First-principles data

Within r²SCAN+rVV10, the Mo monomer on Co(0001) with a quarter of the first-layer atoms replaced by Zn (remark: this method missed its lab check on metal adatoms; the added element's arrangement is assumed) is found to have an adatom adsorption energy E_ads (gas-phase atom as zero, negative if bound) of -3.119 eV.
Within r²SCAN molecular dynamics, the hafnium recoil atom in HfO2 (monoclinic baddeleyite structure, axes a < b < c, β = 99°, bonded to 7 O, 192-atom cell at 0 K, kicked along [1 0.27 -0.19], 39° from pointing at a bonded neighbour, on a line that passes 0.9 Å from the O atom 4.3 Å ahead) (remark: this method missed its lab check in oxides; may be off, as a trajectory didn't conserve energy well; the damage lies in a narrow window, as a stronger kick left none) is found to have a minimum recoil energy to leave any persistent lattice defect of 11.4 eV.
SiI3* → SiI2* + I* on C49 TiSi2(021) (Si-terminated, a < c < b setting) was studied in harmonic transition-state theory on r²SCAN+rVV10//rev-vdW-DF2 (remark: the same calculation in rev-vdW-DF2 missed its lab check on barriers; the surface itself rearranges; an adsorbate has partly split; DFT didn't follow the whole path; the saddle is mainly another motion than the bond's breaking), where its log10 of the forward rate coefficient in s⁻¹ at 200 °C equals 11.8, its log10 of the forward rate coefficient in s⁻¹ at 300 °C equals 11.9 and its log10 of the forward rate coefficient in s⁻¹ at 400 °C equals 11.9.
O interstitial in amorphous In-Ga-O (In:Ga = 2:1) (at a site where it rests at charge 0 as a peroxide ion, with O bonded to Ga at 1.98 Å, In at 2.30 Å, In at 2.32 Å, and O bonded to Ga at 2.13 Å, In at 2.13 Å) was studied in DFT (r2SCAN) (remark: a learned potential made the glass; not checked against measurements, and a related check on crystals missed; a single hole may be bound too weakly; one site in one model), where its effective two-electron correlation energy (U_eff) equals -0.57 eV.
An ordered monolayer of the phosphonic acid C8H19O3P (R-PO(OH)2 → RPO3* + H2, R = octyl) on bare Mo(110) (3.58 molecules per nm², 1 per cell) was studied in rev-vdW-DF2 (remark: this kind of calculation missed its lab check; such changes were mostly too negative), where its ΔΦ equals -1.86 eV.
A surface Ga atom (bonded to 3 N, and to O of the adsorbate; 0.1 Å above the adsorbate-free surface's top heavy atom) beside reacted MeOH (split into CH3O (on Ga) and H (on N)) on bare GaN(10-10) (coverage 1.01 per nm²) was studied in HSE06 ΔSCF on r²SCAN+rVV10 geometries (remark: its lab check passed, but had no case like this; other products may be lower), where its EB(Ga 2p3/2) − EB(substrate Ga 2p3/2) equals 0.18 eV.
Within rev-vdW-DF2, the band of the antisymmetric Si-N stretch of NH bonded to two Si (mixed with the rock of NH2 bonded to Si; one mode per cell) at the reacting site after the step N-H* + Hf(NEtMe)4 → N-Hf(NEtMe)3* + HNEtMe on β-Si3N4(0001) with surface densities of 6.0 nm⁻² for NH2 and 6.0 nm⁻² for NH (1.5 nm² cell) (remark: such values missed their lab check in r2SCAN+rVV10; the product may have lower forms) is found to have an ω_harm of 914 cm⁻¹.
Within B3LYP-D4/C-PCM with 12 explicit outer waters, aqueous [Cu(C2H4NO2)(OH)]⁻ (linear, singlet, ligand bound by 1 amine N; ligand, in any protonation state: glycinate) is found to have an average Cu–N(amine) bond length of 1.942 Å, a d_avg(Cu–OH) of 1.876 Å, a no. of H-bonds donated to outer H₂O of 1 and a number of hydrogen bonds accepted from outer-sphere water molecules of 6.
Within r²SCAN-D4//ωB97X-D3(BJ), the unimolecular decomposition of AsH2Cl(g) to AsH2(g) and Cl(g) (remark: not checked against measurements) is found to have a BDE at 0 K of 3.11 eV.
Within B3LYP-D4/C-PCM, HF2⁻-mediated Si–Si scission of Si(GeH3)(SiH3)(OH)-SiH3 (a cluster representing SiGe) in aqueous medium (3 further explicit waters, etchant at 1 mol/L, associative path) (remark: this method missed its lab check; rough, as its top isn't a saddle) is found to have a Gibbs free energy at 25 °C of the upper point relative to the lower point (points taken from the ωB97M-V barrier) of 95.3 kJ/mol.
isolated Y atom on defective free-standing ML 1T-HfSe2 (one V_Se, upper Se sublayer) (where it lands from above) was studied in r²SCAN+rVV10 (remark: the spin state depends on the k-mesh), where its Y magnetic moment (Hirshfeld) equals 0.41 μB and its total magnetic moment equals 3 μB.
Within DFT (r2SCAN), an O atom (bonded to 1 In, 1 Ga and 1 Zn; 2.44 Å from the defect) at an O vacancy holding one H (charge -1; as H on metal; the missing O was bonded to 1 Ga and 2 Zn; nearest metals Ga at 1.6 Å, Zn at 2.4 Å, Zn at 2.8 Å, Zn at 3.3 Å and Ga at 3.3 Å) in low-density non-crystalline InGaZnO4 (mass density 5.53 g/cm³) (remark: not checked against measurements; a learned potential made the glass; metals trap two of the electrons, and in HSE06 such forms are almost never as stable as charge +1; without the cell's charged background, about 0.2 eV higher per unit of positive charge; with the core hole its sign may differ) is found to have an initial-state contribution to the O 1s binding energy shift from the average over O atoms in the defect-free film of -0.14 eV and an initial-state O 1s core-level shift (CLS) from the same atom's binding energy in the pristine structure of -0.10 eV.